| Compound | Space group | Case | Functional | Calculated band gap [eV] | observed |
|---|---|---|---|---|---|
| cotunnite-type PbBr₂ | Pnma, #62 | cell and ions relaxed in r2SCAN+rVV10 | QSGW with the vertex | 5.24 | band gap 4.23 eV (from exciton spectrum) |